{"compound": "monoclinic RbKNa2Br4", "space_group": "#10", "method": "r2SCAN+rVV10", "average partial charge on rubidium by Bader partitioning [e]": 0.82, "average partial charge on potassium by Bader partitioning [e]": 0.83, "average partial charge on sodium by Bader partitioning [e]": 0.88, "average partial charge on bromine by Bader partitioning [e]": -0.85}
{"compound": "hexagonal Ti6RhSb2", "space_group": "#189", "method": "r2SCAN", "Ti 3d partial density of states at the Fermi level per eV per Ti atom": 0.95, "Rh 4d partial density of states at the Fermi level per eV per Rh atom": 0.26, "Sb 5s partial density of states at the Fermi level per eV per Sb atom": 0.004, "Sb 5p partial density of states at the Fermi level per eV per Sb atom": 0.040}